Calculations on V$_{\mathrm{As}}$[0] (next to 3 Ga and 1 In) in InGa$_3$As$_2$Sb$_2$ in Pm (32-atom host supercell) with PBE yield a mean radial shift ⟨Δr⟩ of the defect's first neighbours (negative if inward) of -0.187 angstrom and a max. displacement of host atoms of 1.357 angstrom.